Q: What does LC-ωPBE-D3(BJ)/SMD//B3LYP-D4 give for the aqueous cleavage of the Si-N bond of Si(OH)2-NH in the ring Si(OH)2NH(SiH2NH)3 (a cluster model of silicon nitride) by HF (3 further explicit waters, etchant at 1 mol/L, an alternative to the lowest path found, associative path) (remark: this method missed its lab check; ωB97M-V's Si-N barriers are far below those from measured etch rates)?
A: The Gibbs energy of activation at 25 °C taken as the largest increase from the reactants or any preceding minimum is 55.7 kJ mol⁻¹.

Task: estimate the B2GP-PLYP-D3(BJ)//ωB97X-D3(BJ) result for O atom elimination from ClO3 upon gas-phase electron capture to leave the ClO2⁻ anion (remark: not checked against measurements).
Answer: E_th (thermochemical, 0 K) -0.62 eV

Q: What does PBEsol ΔSCF on r2SCAN+rVV10 geometries give for a B atom (in BCl; bonded to Cl, and to 2 O of the surface) of the adsorbed product of the step O-H* + O-BCl2* → (O)2BCl* + HCl (earlier: BCl3 binds at O-H and loses Cl as HCl) on hydroxylated α-Al2O3(0001) (15.3 bridging OH/nm²) (adsorbate coverage of 0.73 per nm²) (remark: not checked against measurements; the product may have lower forms)?
A: The ΔE_B(B 1s) relative to B bound to 3 Cl in BCl3(g) is -3.31 eV.

Q: What does optB88-vdW//rev-vdW-DF2 give for CCCCC(ads) → CCC(ads) + C2(ads) on γ-TiAl(110) with Al termination (remark: the same calculation in rev-vdW-DF2 missed its lab check; the saddle has no imaginary mode on a rigid slab; the barrier may be too low, as DFT didn't follow the whole path)?
A: The forward barrier E_a,fwd, referenced to the adsorbed reactant is 1.24 eV.

Q: What does HSE06 on r2SCAN+rVV10 geometries give for the 2H polytype of MoSe2 (P63/mmc) with tantalum replacing 12.5% of the molybdenum (2.0×10²¹ dopant atoms per cm³) (layered bulk, neutral dopants in a periodic supercell, undoped r2SCAN+rVV10 lattice parameters, without SOC) (remark: not checked against measurements)?
A: The host-core-aligned shift of the valence band maximum (VBM) with doping is 0.248 eV, the spectral weight P_Km(k) of the valence band edge state is 88 %, the Ta character of the VBM is 8.6 %, the minority-spin VBM minus majority-spin VBM is 0.148 eV, the E_C(doped) − E_C(undoped) with the host cores aligned is 0.100 eV and the Bloch character retained by the conduction band edge is 93 %.

Q: What does r2SCAN give for LiNbO3 [R3c] (LiNbO3-type structure, in uniaxial strain normal to (0001), lateral lattice held) (remark: past the first instability in r2SCAN)?
A: The E_strain at tensile strain ε = 12% is 93.3 meV/atom, the E_strain at tensile strain ε = 15% is 137.9 meV/atom, the E_strain at tensile strain ε = 16.5% is 161.7 meV/atom, the E_strain at tensile strain ε = 18% is 185.9 meV/atom and the E_strain at tensile strain ε = 21% is 233.9 meV/atom.

Task: estimate the HSE06 result for a vacancy–vacancy defect pair (VO–VO) in ZnO (zinc(II) oxide) (charge +1, spin 1/2, about C1 symmetry, nucleus: O with 4 Zn at 1.93 to 2.01 Å, 3.22 Å from the atom with the most spin) (remark: this charge is never the stable one).
Answer: ¹⁷O hyperfine coupling (A_xx + A_yy + A_zz)/3 -20.3 MHz, ¹⁷O anisotropic HFCC A_aniso (A∥ = A_iso + 2A_aniso) -4.21 MHz, oxygen-17 quadrupole coupling constant (QCC) -0.80 MHz, η 0.05, atomic spin population (Voronoi partitioning) 0.027 electrons and site-projected net spin of s character (PAW sphere) 0.002 electrons

Task: estimate the r2SCAN+rVV10 result for DB_As (back bonds to 2 Ga + 1 Al) near the Al2O3/GaAs interface on the As-terminated (001) face of GaAs (1.0 Å into the GaAs from interface 2, the lower As-terminated (001) face of GaAs against Al2O3, total charge 0, reaction: As• + H2O → As-OH + H) (remark: one path at one site in one model; the released atom ends up bonded, not free; an end point may not be fully relaxed; more than one step, with one saddle converged; the products have a lower arrangement; not checked against measurements).
Answer: reverse energy barrier 0.03 eV

Task: estimate the transition-state theory on RPBE//r2SCAN+rVV10 result for the reaction BH2* → BH* + H* (decomposition of an adsorbed fragment; the group's H moves to a surface Si atom that is three or more bonds from its site, and its B atom bonds to a surface Si atom that is two bonds from its site) at the two atoms of one dimer (Si-BH2 and Si-H) on otherwise clean Si(001)-2×1 with one P atom in the nearest top site of the same kind that isn't bonded to the site (lateral cell area of 2.36 nm²) (remark: r2SCAN+rVV10 missed its lab check on barriers; a bare dimer is flat rather than buckled in some state; its electronic state is in doubt; the surface rearranged as it relaxed).
Answer: log10(k/s⁻¹) at 400 °C 0.3, log10(k/s⁻¹) at 600 °C 3.3, log10(k/s⁻¹) at 800 °C 5.2 and log10(k/s⁻¹) at 1000 °C 6.5

Task: estimate the ωB97M-V//ωB97X-D3(BJ) result for gaseous FeMe2 (name: dimethyliron) (remark: not checked against measurements).
Answer: VIE 8.93 eV, adiabatic IE 7.92 eV, VEA 0.94 eV, EA (adiabatic) 1.00 eV and negative-ion vertical detachment energy 0.96 eV

Q: What does harmonic transition-state theory on RPBE//rev-vdW-DF2 give for the step in which adsorbed Hf(NH2)Cl3 and adsorbed H react to give adsorbed Hf(NH2)Cl2 and adsorbed HCl on Hf/N-terminated HfN(100) (remark: the program warned about an electronic state; freeing the products takes more than this barrier; a much lower path may exist; probably too high; only an estimate, as no saddle converged; a reactant or product has no intact minimum)?
A: The log10 of the forward rate constant in s⁻¹ at 200 °C, per site at unit coverages is -18.2, the log10 of the forward rate constant in s⁻¹ at 300 °C, per site at unit coverages is -12.4 and the log10 of the forward rate constant in s⁻¹ at 400 °C, per site at unit coverages is -8.3.

Task: estimate the transition-state theory on HSE06-D3(BJ)//r2SCAN+rVV10 result for the reaction O-H* + MoCl5 → O-MoCl4* + HCl at a full inhibitor layer of bis(dimethylamino)dimethylsilane (bound by SiMe2(NMe2)2 + H* → SiC4H12N* + C2H7N; 1.4 per nm²) on OH-covered Cu2O(100) (5.6 bridging OH per nm²), a model for native Cu oxide (1.43 nm² surface unit cell, gas-phase pressure of 10 Pa) (remark: not checked against measurements; an unconfirmed saddle; its electronic state is in doubt; with estimated vibrations).
Answer: E_a(from adsorbed state, 400 °C) in the Arrhenius rate law 0.91 eV, log10 of the first-order rate constant for reaction of the adsorbed species, in s⁻¹, at 400 °C 6.4, log k_b (base 10, backward reaction, s⁻¹) at 400 °C 7.0 and log10 γ (γ = reaction probability per collision) at 400 °C 0.0